Calculated properties

Task: estimate the r²SCAN result for an O atom (neighbours Ga at 1.84 Å (which has 4 O), Ga at 1.85 Å (3 O), Ga at 1.89 Å (5 O); 3.17 Å from the defect) at an O vacancy holding one H (charge 0; as H on metal; the missing O was bonded to 2 Ga and 1 Zn; nearest metals Ga at 1.7 Å, Ga at 1.9 Å, Zn at 2.3 Å, Zn at 3.0 Å and Zn at 3.3 Å) in amorphous Ga-Zn oxide (Ga:Zn = 1:1) (remark: a learned potential made the glass; it may ionize in a larger cell; this form is never the stable one in HSE06).
Answer: local s spin magnetization inside the PAW sphere 0.010 electrons and n_p↑ − n_p↓ within the atomic PAW sphere 0.039 electrons

Task: estimate the LDA on r²SCAN+rVV10 geometries result for a freestanding (111)-oriented ZrO2 thin film 6 cation layers thick, cut from the ferroelectric orthorhombic Pca2_1 phase (P along c, +P face capped with 1 OH⁻ and −P face with 1 H⁺, 1 Sr substituting Zr plus 1 O vacancy per 46 Å² cell, dopants in the top cation layer of the +P face) (remark: not checked against measurements; includes a lasting rearrangement of the host).
Answer: dopant solution energy (rocksalt SrO consumed, monoclinic ZrO2 formed) -1.791 eV per Sr

Q: What does HSE06 (relaxed in HSE06) give for H at an interstitial site of a-InGaSnZnO (In:Ga:Sn:Zn = 2:1:1:2) (mean over samples) (remark: a learned potential made the glass; not checked against measurements; the RPA puts such levels lower in energy; some of its traps are shallow in r2SCAN, and may ionise in a larger cell)?
A: The E_CBM − ε(+1/-1), each charge state in its own ground-state site is -0.67 eV.

Task: estimate the r²SCAN result for the point defect Re_Ga in ordered Ga0.125Al0.875N (Cm) (alloy with an ordered atomic arrangement).
Answer: QTAIM charge of the Re atom with the defect in the +4 charge state 2.40 e, QTAIM charge of the Re atom with the defect in the +3 charge state 2.19 e, QTAIM charge of the Re atom with the defect in the +2 charge state 1.95 e, QTAIM charge of the Re atom with the defect in the +1 charge state 1.62 e, QTAIM charge of the Re atom with the defect in the 0 charge state 1.23 e and QTAIM charge of the Re atom with the defect in the -1 charge state 0.90 e

Task: estimate the DD-PBE0 on HSE06 geometries result for Ca_Al–Sc_Al in wurtzite aluminium nitride (P63mc) (charge 0, spin 1/2, about C1 symmetry, nucleus: Al with 4 N at 1.86 to 1.90 Å, 1.9 Å from the atom with the most spin) (remark: the isotropic part lacks core polarization).
Answer: ²⁷Al Fermi contact coupling A_iso -27.3 MHz and ²⁷Al dipolar hyperfine coupling b (A_∥ = a_iso + 2b) 0.83 MHz

Q: What does r²SCAN+rVV10 give for the band of the O-H stretch of OH bonded to two Al (3 modes per cell) at the reacting site after the step O-H* + (O)2MoF4* → (O)3MoF3* + HF (earlier: MoF6 binds at O-H and loses F as HF, then the grafted group loses F as HF to another O-H) on hydroxylated α-Al2O3(0001), with 15.3 bridging OH per nm² (1.4 nm² cell) (remark: such values missed their lab check in r2SCAN+rVV10; the product may have lower forms)?
A: The intensity-weighted ⟨ν̃_harm⟩ is 3806 cm⁻¹, the band position with Morse anharmonic correction is 3619 cm⁻¹ and the harmonic vibrational frequency upon H-to-D isotopic substitution is 2770 cm⁻¹.

Q: What does r²SCAN+rVV10 give for a two-dimensional SnTe monolayer with the SnS-type lattice (at -4% biaxial strain, in a form that is relaxed from a start with the two planes slid opposite ways, and the metals close together between the chalcogens, on the polar form's lattice) (remark: not checked against measurements; it has no polar well)?
A: The ΔE vs. the polar structure is 72.16 meV per 4-atom cell.

Task: estimate the HISS + one-dimensional multiphonon theory with HSE06 coupling result for Cr on Sn's site in rutile SnO2 (P42/mnm) (net spin 2 μB at charge +2 and 1 μB at charge +1) (remark: the spin is unsure; other routes probably dominate; such values missed their lab check badly, and real capture can be far faster).
Answer: electron-capture cross section of the +2 charge state at 300 K, direct multiphonon process 7.1e-24 cm²

Task: estimate the HSE06//r²SCAN+rVV10 result for Br-substituted rutile GeO2(110) (initially bare, 1.9 O/nm² replaced, 2 Br per O) (1.07 nm² supercell) (remark: sensitive to the slab's thickness).
Answer: surface-modification-induced change in vacuum level relative to the electrostatic potential at the slab center -0.19 eV

Q: What does TASK on r²SCAN geometries give for In2O3 (cubic, Ia-3) with a substitutional S content of 9.5×10²⁰/cm³ (2.08% of O lattice sites) (periodically doped with neutral impurities, r2SCAN cell parameters from before doping, excluding SOC) (remark: the same calculation in HSE06 missed its lab check; other states lie between the host-like edges)?
A: The computed change in E_g with doping (host-like valence edge to host-like conduction edge) is 0.067 eV.

Task: estimate the rev-vdW-DF2 result for the reaction SiH3N(CH3)2* → N(CH3)2* + SiH3* on Si-terminated TaSi2(10-12) precovered with 7.9 Br per nm² (1.53 nm² cell) (remark: this method missed its lab check on clean surfaces' barriers; the layer has a lower arrangement that the search missed; the saddle has no imaginary mode on a rigid slab; the surface itself rearranges; the layer rearranges into a higher form than its reference, and a lower one may exist; may include a further rebuilding of the surface; a lower path, on which other bonds change too, may exist; it binds differently on the clean surface).
Answer: coverage-induced shift of the transition-state energy from its clean-surface value, both relative to the gas phase 4.43 eV

Task: estimate the HSE06 ΔSCF result for an O atom (bonded to 3 Al at 1.79 to 1.96 Å; 4.6 Å into the amorphous Al2O3 from the interface) in a stack of orthorhombic HfO2(100) on amorphous Al2O3 (remark: atoms' shifts narrowly missed their lab check; one small model of the interface).
Answer: oxygen 1s binding energy minus its average over the interior of the amorphous Al2O3 layer -0.15 eV

Task: estimate the r²SCAN ΔSCF on r²SCAN+rVV10 geometries result for an O atom (in C6H17HfN2O; bonded to H and Hf; donating an H bond to O) of the adsorbed product of the step O-Hf(NEtMe)3* + H2O → O-Hf(NEtMe)2(OH)* + HNEtMe (earlier: Hf(NEtMe)4 binds at O-H and loses NEtMe as HNEtMe) on OH-terminated amorphous HfO2 (6.7 OH nm⁻²) (coverage 0.84 × 10¹⁴ cm⁻²) (remark: its lab check passed, but had no case like this; one small patch, and a learned potential made the glass; the product may have lower forms).
Answer: O 1s binding energy (referenced to the vacuum level of the adsorbate-free surface, calibrated to one measured line) 535.22 eV, O 1s CLS relative to the substrate component 0.87 eV, ΔBE_initial(O 1s) vs. substrate peak -0.08 eV and O 1s core-level shift from the substrate line (final-state part only) 0.95 eV

Q: What does LAK on r²SCAN geometries give for an H atom (neighbours Zn at 1.55 Å (which has 3 O), Zn at 1.83 Å (4 O), Zn at 2.13 Å (4 O); nearest O at 2.14 and 2.52 Å) at interstitial H (charge -1; as H on metal; nearest metals Zn at 1.5 Å, Zn at 1.8 Å, Zn at 2.1 Å, Zn at 2.7 Å and Zn at 3.1 Å) in amorphous In-Zn oxide (In:Zn = 1:3) (remark: such values missed their lab check, which had only other elements; a learned potential made the glass; usually not the lowest form at this charge)?
A: The ²H QCC (C_Q) is 0.075 MHz and the η_Q is 0.43.

Q: What does LAK with a full core hole on r²SCAN geometries give for an O atom (neighbours Ga at 1.84 Å (which has 5 O), Ga at 1.85 Å (4 O), Ga at 1.86 Å (4 O)) in amorphous Ga-Zn oxide (Ga:Zn = 2:1) (defect-free, quenched sample 3, 1 eV broadening, energy scale calibrated to ZnO's measured peak) (remark: such values missed their lab check; a learned potential made the glass)?
A: The onset energy of the oxygen K-edge NEXAFS spectrum at the 0.25 Mb level is 533.64 eV, the spectral centroid E_c of the oxygen K-edge absorption in the range 528 to 548 eV is 538.83 eV, the energy of the 1st of 3 peaks in the oxygen K-edge X-ray absorption spectrum is 536.7 eV, the hν at the 2nd of 3 O K-edge absorption maxima is 539.1 eV and the E_peak (O K-edge absorption, peak 3 of 3) is 544.8 eV.

Q: What does harmonic transition-state theory on r²SCAN+rVV10//rev-vdW-DF2 give for the reaction Al(CH3)2Cl* → Al(CH3)2* + Cl* on Al-terminated θ-CuAl2(001) precovered with 3.8 (Cp) per nm² (supercell area of 1.83 nm²) (remark: the same calculation in rev-vdW-DF2 missed its lab check on clean surfaces' barriers; the surface itself rearranges; an adsorbed state may be short-lived; the barrier may be far too high, as the path may not begin at the reactant's lowest pose; the layer rearranges into a higher form than its reference, and a lower one may exist; the search may have missed a lower arrangement of the layer; only an estimate, as no saddle converged; may be too fast, as any rise to the separated fragments isn't counted)?
A: The log10 of the forward rate coefficient in s⁻¹ at 200 °C is -2.6, the log10 of the forward rate coefficient in s⁻¹ at 300 °C is 0.0 and the log10 of the forward rate coefficient in s⁻¹ at 400 °C is 1.9.

Q: What does ωB97X-D3(BJ) give for the transition state of the gas-phase ligand exchange Hf(N(CH3)2)4 + Si2H6 → HfH(N(CH3)2)3 + CH3N(CH3)SiH2SiH3 (singlet path)?
A: The distance between the Hf and N atoms of the bond being broken is 2.24 Å, the Hf–N Mayer BO (bond being broken) is 0.49, the distance between the Si and H atoms of the bond being broken is 1.58 Å, the Si–H Mayer BO (bond being broken) is 0.63, the r_Hf–H (forming bond) is 2.19 Å and the Mayer bond order (MBO) of the Hf–H bond being formed is 0.27.

Task: estimate the HSE06 on r²SCAN geometries result for F-43m InAs containing 5.6×10²⁰ cm⁻³ of Hg_In defects (3.12% of In sites) (ordered neutral dopants, r2SCAN+rVV10 lattice parameters of the pristine host, spin-orbit coupling neglected) (remark: this method missed its lab check).
Answer: ΔE_BM (pristine host, rigid-band model, equal hole density) 0.387 eV, conductivity effective mass of the undoped host with the same number of holes in the rigid-band model 0.450 m_e and bare plasma frequency ω_p of the pristine host under rigid-band p-type doping to the same carrier density 1.30 eV

Task: estimate the HSE06 result for the point defect Pd_Ga in CuAu-type In0.5Ga0.5As (total spin moment of 1 μB in the 0 charge state and 0 μB in the -1 charge state) (remark: such energies were too low in their lab check).
Answer: classical (Franck-Condon) emission energy for radiative electron capture at charge 0 0.13 eV, vertical electron photoionization energy of the defect in charge state -1 0.40 eV, E_em for hole capture at q = -1 (vertical, if radiative) 0.23 eV and vertical optical ionization energy, hole to the valence band, initial charge state 0 0.50 eV

Task: estimate the r²SCAN result for F at the Σ17 (410)[001] symmetric tilt grain boundary in fcc Cu (substituting for Cu, 1.26 solute atoms per nm²).
Answer: shortest F-Cu contact 2.05 Å, Bader charge on the fluorine solute -0.77 e and Δδ_n (normal expansion, relative to clean GB) -0.03 Å

Task: estimate the HSE06 result for a Si atom (bonded to 3 O at 1.61 to 1.63 Å and 1 Si at 2.36 Å; 1.4 Å from the defect's centre; 3.5 Å into the amorphous SiO2 from the interface at the C face (000-1) of 4H-SiC) at an O vacancy (charge 0; 3.4 Å into the amorphous SiO2 from the interface at the C face (000-1) of 4H-SiC) in a stack of 4H-SiC with a nitrided SiO2 dielectric on its polar faces (remark: one small model of the interface).
Answer: ground-state Si partial charge from intrinsic atomic orbitals 1.42 e

Q: What does r²SCAN+rVV10 give for the band of the Ga-O stretch of O bonded to Ga, In and Sn (mixed with the Sn-O stretch of O bonded to Ga, In and Sn; one mode per cell) at the reacting site before the step O-SnMe3* + H2O → O-SnMe2(OH)* + CH4 (earlier: SnMe4 binds at O-H and loses Me as CH4) on a-InGaZnO4 (6.9 OH/nm²) (1.2 nm² surface cell) (remark: such values missed their lab check in r2SCAN+rVV10; one small patch, and a learned potential made the glass)?
A: The wave number (harmonic) is 667 cm⁻¹ and the harmonic vibrational frequency upon H-to-D isotopic substitution is 677 cm⁻¹.

Task: estimate the r²SCAN (VASP) result for lithium interstitial at an intrinsic-type stacking fault with (111) fault plane in InAs (indium monoarsenide) (F-43m) (defect charge of +1).
Answer: net atomic charge of Li from Bader analysis, lowest-energy site in the fault 0.9 e, d_min(Li–As) at the minimum-energy site in the fault 2.655 Å, lithium Bader net charge away from the fault (bulk-like site) 0.9 e and shortest nearest-neighbour distance d(Li–As) at a site remote from the fault 2.630 Å

Q: What does r²SCAN+rVV10 give for tetragonal (P42/nmc) Hf0.5Zr0.5O2 with Sc on 12.5% of the cation sites and W on 6.25% of the cation sites (stress-free, one quasi-random Hf13Zr13Sc4W2O64 cell) (remark: the tetragonal cell is distorted, and is tetragonal only on average)?
A: The effective coordination number around Sc is 6.0, the average bond distance of Sc to its bonded neighbors is 2.137 Å, the effective coordination number around Hf is 6.3, the average bond distance of Hf to its bonded neighbors is 2.118 Å, the effective coordination number around Zr is 6.6 and the average bond distance of Zr to its bonded neighbors is 2.148 Å.

Q: What does rev-vdW-DF2 give for Si2Cl6 on Si-terminated CoSi2(111) pre-covered with 3.4 Cp nm⁻² (supercell area of 1.49 nm²) (remark: the search may have missed a lower arrangement of the layer)?
A: The q_ads (Bader) is -0.03 e, the ΔΦ (after minus before adsorption) is 0.00 eV and the highest unscaled harmonic adsorbate frequency ω_max is 596 cm⁻¹.

Q: What does r²SCAN+rVV10 give for a surface Si atom (bonded to H and 2 Si, and to C of the adsorbate; 1.6 Å below the adsorbate-free surface's top heavy atom) beside reacted CO2 (inserted into a surface Si-Si bond) on Si(100)(2×1) with 0.5 ML NH2 and 0.5 ML H paired on each dimer, with NH2 confined to one side of the row (coverage 0.85 × 10¹⁴ cm⁻²) (remark: other products may be lower)?
A: The internuclear distance of the silicon-hydrogen bond is 1.49 Å, the bonded Si–Si distance is 2.35 Å and the Si–C bond length to the adsorbate is 1.93 Å.

Task: estimate the transition-state theory on PBEsol with r²SCAN+rVV10's prefactor result for an individual In atom on the (0001) surface of Re (remark: the same calculation in r2SCAN+rVV10 missed its lab check on barriers; only a scale, as the barrier is under 3 kT).
Answer: adatom hop rate per path along the easy diffusion direction at 250 °C 1.6e+11 s⁻¹ and adatom hop rate per path along the easy diffusion direction at 400 °C 2.6e+11 s⁻¹

Task: estimate the optB88-vdW//rev-vdW-DF2 result for *SiH4 → *SiH3 + *H on Rh(111) predosed with fluorine to 11.9 atoms nm⁻² (supercell area of 1.01 nm²) (remark: the same calculation in rev-vdW-DF2 missed its lab check on clean surfaces' barriers; an adsorbed state may be short-lived).
Answer: activation energy of the reverse reaction from the separately adsorbed products 0.11 eV

Task: estimate the HSE06 result for B_Si + H near the Si4O5N2/Si(001) interface (7.7 angstroms inside the silicon from interface 1) (remark: one site in one model).
Answer: net magnetic moment (spin only) in charge state 0 0.00 Bohr magnetons

Q: What does r²SCAN+rVV10 give for a Si dangling bond back-bonded to three O atoms near the Si(001)/SiO2 interface, model 2 (2.6 Å into the amorphous SiO2 from interface 1, total charge 0, reaction: Si-H + H2S → Si-SH + H2) (remark: one path at one site in one model; not checked against measurements)?
A: The E_rel of the initial state (ref. charge-neutral passivated site alone and free H2S) is -0.36 eV, the transition-state energy relative to the isolated neutral passivated site and gas-phase H2S is 2.15 eV and the final-state energy relative to the isolated neutral passivated site and gas-phase H2S is -0.11 eV.

Q: What does r²SCAN ΔSCF on r²SCAN+rVV10 geometries give for a C atom (in C6H18N3Ti; bonded to 3 H and N; one of 6 alike) of the adsorbed product of the step Ti(NMe2)4 → Ti(NMe2)3* + NMe2* on bare Ir(111) (coverage 0.98 per nm²) (remark: its lab check passed, but had no case like this; the product may have lower forms)?
A: The C 1s core-level binding energy relative to E_F (calibrated against one experimental peak) is 285.29 eV.

Task: estimate the HSE06 result for W on Ti's site in tetragonal SrTiO3 (I4/mcm) (charge +1, spin 1/2, about C1 symmetry, nucleus: Ti with 6 O at 1.89 to 2.00 Å, 3.92 Å from the atom with the most spin) (remark: not checked against measurements; some of the distortion may be the host's own).
Answer: C_Q(⁴⁷Ti) 7.89 MHz and quadrupolar asymmetry parameter η_Q 0.79